Computed values

Crystal, Symmetry, Theory, Result
MgCdO2, R-3m, DFT (r2SCAN), theoretical density 6.27 g/cc; energy above the lowest-energy combination of other phases 59 meV/atom; cohesive energy (E_coh) 4.17 eV atom⁻¹
MnAg2, P4/nmm, r2SCAN+DMFT at 600 K with a fixed double counting, "resistivity change with the assumed scattering rate scaled by 0.1 33 %; paramagnetic PF (DMFT, 600 K) 1.6 μW/(cm K²); electronic thermal conductivity κe in the paramagnetic state at 600 K from DMFT 21.2 W/(m K)"